AgGdMg2 in I4/mmm, No. 139
functional: PBEsol
lattice parameter along the a axis: 4.933 Å
c-axis length: 7.021 Å
theoretical density: 6.099 g cm⁻³
average nearest-neighbor distance: 3.027 Å

γ-tellurium dioxide, +2% uniaxial strain along [001]
functional: mBJ
m_h* (harmonic average over directions): 3.247 m_e
median optical transition energy: 7.713 eV

trizinc diantimonide (Zn3Sb2) in R-3c, No. 167
functional: r2SCAN
cell volume per atom: 22.2 Å³ per atom

HgMnF2 in C2/m, No. 12, +2% biaxial strain in the (001) plane
functional: r2SCAN
calculated band-gap energy: 0.76 eV

La2GeCl2 in R-3m, No. 166
functional: r²SCAN+D3(BJ)
electron effective mass: 0.42 m_e

V2Hf2C3 in C2/m, No. 12
functional: vdW-DF3-opt1
calculated band-gap energy: 0.00 eV

Co2ZrEr in Fm-3m, No. 225, -1.5% biaxial strain in the (110) plane
functional: HSE06
magnetic moment: 1.10 μB/atom

CoPt2Ni9 in P-3m1, +0.5% biaxial strain in the (0001) plane
functional: EAM (force field)
strain energy per atom: 0.656 meV per atom
mean in-plane stress σ_∥ (positive = tensile): 1.847 GPa

Ag3AsSSe3 in Cm, No. 8
functional: PET-OMat-S (machine-learned potential)
cell volume per atom: 25.8 Å³ per atom

NbRu5PtAl5 in I-4m2
functional: HSEsol+SOC
density of electronic states g(E) within roughly 0.4 eV on either side of the Fermi level: 0.251 states/eV per atom

GaTlO2 in Ima2, No. 46
functional: v2-sregTM
calculated band-gap energy: 2.48 eV

HgMgS2 in P3m1, No. 156
functional: PBEsol+D3(BJ)
calculated band-gap energy: 0.86 eV

Sn2Ge5Te7 in R-3m
functional: SG4
remark: doubtful: the gap is so narrow that the bands may be crossed or inverted
calculated E_g (direct): 0.171 eV

BiLuBa2O6 in R-3, No. 148
functional: HSE06
cell volume per atom: 15.5 Å³ per atom

Al2Fe2Y in I4/mmm, No. 139, spins ferromagnetic
functional: r2SCAN
remark: doubtful
formation energy per atom: -0.11 eV/atom

C28H32HgO9 in C2, No. 5
functional: rVV10
electron effective mass: 3.33 m_e